First-principles data

Task: estimate the DFT (r2SCAN) result for La6Rh2IrN [R3].
Answer: states at the Fermi level per eV per atom of its element (La 5d) 0.40, states at the Fermi level per eV per atom of its element (La 4f) 0.035, states at the Fermi level per eV per atom of its element (Rh 4d) 0.11, states at the Fermi level per eV per atom of its element (Ir 5d) 0.089 and states at the Fermi level per eV per atom of its element (N 2p) 0.056

Task: estimate the DFT (r2SCAN) result for BaFeMoP2 [I-4m2].
Answer: states at the Fermi level per eV per atom of its element (Ba 5d) 0.19, states at the Fermi level per eV per atom of its element (Mo 4d) 0.70, states at the Fermi level per eV per atom of its element (Fe 3d) 0.56 and states at the Fermi level per eV per atom of its element (P 3p) 0.13

Task: estimate the DFT (r2SCAN) result for CSb2Ti6 [I4/mmm].
Answer: states at the Fermi level per eV per atom of its element (Ti 3d) 0.85, states at the Fermi level per eV per atom of its element (C 2p) 0.097, states at the Fermi level per eV per atom of its element (Sb 5s) 0.009 and states at the Fermi level per eV per atom of its element (Sb 5p) 0.069

Q: What does DFT (r2SCAN) give for CrCoAs2 [P-3m1]?
A: The states at the Fermi level per eV per atom of its element (Cr 3d) is 0.43, the states at the Fermi level per eV per atom of its element (Co 3d) is 0.51, the states at the Fermi level per eV per atom of its element (As 4s) is 0.031 and the states at the Fermi level per eV per atom of its element (As 4p) is 0.25.

Task: estimate the DFT (r2SCAN) result for NbRu [P4/mmm].
Answer: states at the Fermi level per eV per atom of its element (Nb 4d) 1.18 and states at the Fermi level per eV per atom of its element (Ru 4d) 0.87

Task: estimate the DFT (r2SCAN) result for In2LiPt [Fm-3m].
Answer: states at the Fermi level per eV per atom of its element (Pt 5d) 0.15, states at the Fermi level per eV per atom of its element (In 5s) 0.058 and states at the Fermi level per eV per atom of its element (In 5p) 0.28

Q: What does DFT (r2SCAN) give for Al5Au3Sr2 [Ibam]?
A: The states at the Fermi level per eV per atom of its element (Sr 4d) is 0.48, the states at the Fermi level per eV per atom of its element (Au 5d) is 0.088 and the states at the Fermi level per eV per atom of its element (Al 3p) is 0.42.

Q: What does DFT (r2SCAN) give for RhSc8Zn2 [C2/m]?
A: The states at the Fermi level per eV per atom of its element (Sc 3d) is 0.70, the states at the Fermi level per eV per atom of its element (Rh 4d) is 0.25 and the states at the Fermi level per eV per atom of its element (Zn 3d) is 0.018.

Q: What does DFT (r2SCAN) give for BaSrMgZn [P4mm]?
A: The states at the Fermi level per eV per atom of its element (Ba 5d) is 0.85, the states at the Fermi level per eV per atom of its element (Sr 4d) is 0.88 and the states at the Fermi level per eV per atom of its element (Zn 3d) is 0.005.

Task: estimate the DFT (r2SCAN) result for HfMgSc6 [P4/mmm].
Answer: states at the Fermi level per eV per atom of its element (Sc 3d) 0.97 and states at the Fermi level per eV per atom of its element (Hf 5d) 0.93

Q: What does DFT (r2SCAN) give for Rh5Sc3 [Cmmm]?
A: The states at the Fermi level per eV per atom of its element (Sc 3d) is 0.32 and the states at the Fermi level per eV per atom of its element (Rh 4d) is 0.78.

Task: estimate the DFT (r2SCAN) result for Ag2MgY3 [P4/mmm].
Answer: states at the Fermi level per eV per atom of its element (Y 4d) 1.06 and states at the Fermi level per eV per atom of its element (Ag 4d) 0.060

Task: estimate the DFT (r2SCAN) result for ordered BaPd3Sn0.5Ge0.5 [C2/m].
Answer: states at the Fermi level per eV per atom of its element (Ba 5d) 0.24, states at the Fermi level per eV per atom of its element (Pd 4d) 0.24, states at the Fermi level per eV per atom of its element (Sn 5s) 0.039, states at the Fermi level per eV per atom of its element (Sn 5p) 0.76, states at the Fermi level per eV per atom of its element (Ge 4s) 0.036 and states at the Fermi level per eV per atom of its element (Ge 4p) 0.71

Q: What does DFT (r2SCAN) give for Heusler AlPd2Zr?
A: The states at the Fermi level per eV per atom of its element (Pd 4d) is 0.37, the states at the Fermi level per eV per atom of its element (Zr 4d) is 1.10 and the states at the Fermi level per eV per atom of its element (Al 3p) is 0.50.

Q: What does DFT (r2SCAN) give for Au4Mg2Rh [I4/mmm]?
A: The states at the Fermi level per eV per atom of its element (Rh 4d) is 0.53 and the states at the Fermi level per eV per atom of its element (Au 5d) is 0.071.

Q: What does DFT (r2SCAN) give for C15 Fe2Pr?
A: The states at the Fermi level per eV per atom of its element (Pr 5d) is 0.43 and the states at the Fermi level per eV per atom of its element (Fe 3d) is 0.84.